Calculated properties

DFT (PBEsol) gives SnPtO4 in P2/m, monoclinic a mean electron effective mass of 3.43 m_e.

rev-vdW-DF2 gives WMo2STe3Se2 in Cm (remark: doubtful) a mean electron effective mass of 0.65 m_e.

DFT (PBEsol) gives Sc4Te3SeS3 in C2, monoclinic a mean electron effective mass of 0.24 m_e.

TPSS predicts that Na2MgC2O6 in R-3m, rhombohedral has a mean electron effective mass of 0.86 m_e.

DFT (LDA) predicts that ZnY2O4 in Fd-3m has a mean electron effective mass of 0.34 m_e.

DFT (r2SCAN) predicts that CdInAlO4 in Imma, orthorhombic has a mean electron effective mass of 0.26 m_e.

AM05 gives Bi3Sb3WO12 in R3, rhombohedral a mean electron effective mass of 0.88 m_e.

DFT (r2SCAN) gives W2CrSe4Te2 in P3m1, trigonal (remark: not the ground state; doubtful) a mean electron effective mass of 1.68 m_e.